Computed values

mBEEF run on monoclinic Ca2SnSiO6 (C2/m) finished: hole effective mass (harmonic mean over directions) = 2.240 m_0
LAK run on monoclinic Pb3Zr2SnO9 (Cm) (remark: doubtful) finished: hole effective mass (harmonic mean over directions) = 1.026 m_0
LAK run on GeTiO4 (Pmmm) finished: hole effective mass (harmonic mean over directions) = 1.690 m_0
DFT (LDA) run on SrMg5P4 (P-3m1) finished: hole effective mass (harmonic mean over directions) = 0.300 m_0
DFT (r2SCAN) run on rhombohedral Al3Ga3PAs5 (R3) finished: hole effective mass (harmonic mean over directions) = 0.252 m_0, median optical excitation energy = 4.615 eV
GLLB-SC run on monoclinic SrMg5Se5S (Cm) finished: hole effective mass (harmonic mean over directions) = 0.533 m_0
MGGAC run on trigonal SrFeRuO6 (P312) (remark: doubtful) finished: hole effective mass (harmonic mean over directions) = 5.622 m_0
DFT (r2SCAN) run on orthorhombic AgSnInSe3 (Cmcm) finished: hole effective mass (harmonic mean over directions) = 0.431 m_0
TASK run on trigonal SiBiTe3 (P-31m) finished: hole effective mass (harmonic mean over directions) = 0.907 m_0
DFT (LDA) run on SnPt3S8 (P-3m1) finished: hole effective mass (harmonic mean over directions) = 0.836 m_0
WC run on Mg2GeSe4 (I-42m) (remark: doubtful) finished: hole effective mass (harmonic mean over directions) = 1.328 m_0
hybrid DFT (HSE06) run on tetragonal Fr4TlBr5 (I4) (remark: doubtful) finished: hole effective mass (harmonic mean over directions) = 2.630 m_0
vdW-DF run on cubic SnF3 (Fm-3m) (remark: doubtful) finished: hole effective mass (harmonic mean over directions) = 1.250 m_0
rVV10 run on rhombohedral UO2Cl2 (R-3m) (remark: doubtful) finished: hole effective mass (harmonic mean over directions) = 2.427 m_0
DFT (r2SCAN) run on trigonal HgAlSCl (P3m1) (remark: doubtful: it relaxed to a cell whose proportions differ from the given one's by over 8%) finished: hole effective mass (harmonic mean over directions) = 0.650 m_0
DFT (r2SCAN) run on rhombohedral Rb5CuBi2 (R-3m) (remark: doubtful) finished: hole effective mass (harmonic mean over directions) = 1.253 m_0